[r²SCAN+rVV10] AlN(0001) with 3/4 ML of F (1 ML = one per top-layer Al atom), surface Al atom (bonded to F and 3 N; 1.7 Å below the adsorbate-free surface's top heavy atom) beside intact adsorbed NH3, coverage 1.00 per nm² (remark: the slab has an unscreened polarization field; a bond of the surface opens): bond length Al-F = 1.67 Å, shortest bond length Al-N = 1.90 Å, longest bond length Al-N = 1.92 Å
[BEEF-vdW on rev-vdW-DF2 geometries] pristine Cu(100), ordered monolayer of the carboxylic acid C7HF5O2 (R-COOH → RCOO* + ½ H2, R = pentafluorophenyl), 3.94 molecules per nm², 2 per cell (remark: this kind of calculation missed its lab check; such changes were mostly too negative): change in work function on coating = 0.77 eV